Simulation summary

Calculations on a free-standing 1 nm thick (111) film of Co (cobalt) (Fm-3m, cubic) (5 ML thick) with PBEsol (remark: a lower magnetic state may have been missed) yield a maximum magnetic moment per atomic site of 1.70 μB, a minimum local magnetic moment (negative if antiparallel to the largest) of 1.59 μB and a summed site magnetic moments Σm_i per 5-atom cell of 8.25 μB.
Calculations on a free-standing 1.21 nm thick (110) film of Rh (Fm-3m) (9 atomic layers) with r2SCAN (remark: magnetic here, unlike the bulk, perhaps spuriously; functionals differ widely on its moments) yield a maximum magnetic moment per atomic site of 0.78 μB, a minimum local magnetic moment (negative if antiparallel to the largest) of -0.05 μB and a summed site magnetic moments Σm_i per 9-atom cell of 2.40 μB.